CsAgCl4 in C2/c | phonons at Γ and the response to a field (r2SCAN+rVV10) | zero-frequency dielectric constant ε(0) given to AMSET 6.0 | effective polar-mode energy E_po 13 meV
MgBe2Te3 in Cc | phonons at Γ and the response to a field (r2SCAN+rVV10) | zero-frequency dielectric constant ε(0) given to AMSET 8.2 | effective polar-mode energy E_po 46 meV